| Formula | Space group | Case | Theory | Remark | Result |
|---|---|---|---|---|---|
| Ga4PAs2Sb | Pmm2 | - | DFT-PBEsol | - | lattice constant a 4.046 Å; lattice constant b 4.047 Å; lattice constant c 11.41 Å |
| orthorhombic As2TiW | Imm2, no. 44 | neutral W monovacancy (V(W)), under +1% of biaxial strain in the (010) plane ({100} on the underlying tetragonal axes), 36-atom cell | DFT-PBEsol | - | mean outward shift of the defect site's first shell of neighbours -0.035 Å; largest shift of a host atom 0.101 Å |
| (110)-oriented orthorhombic CoMnPd2 surface | Pmmm, no. 47 | 6.7 Å film | revPBE | - | density of states within about 0.2 eV of the Fermi level 0.978 states/eV per atom; spin polarisation near the Fermi level -73.69 %; largest spin moment on one atom 4.005 μB |
| tetragonal Ir3V | I4/mmm, no. 139 | neutral Ir on the vanadium site (Ir(V)), 32-atom cell, Ir-rich | DFT-PBE | doubtful: it includes the strain energy of another functional's geometry | defect formation energy 0.06 eV |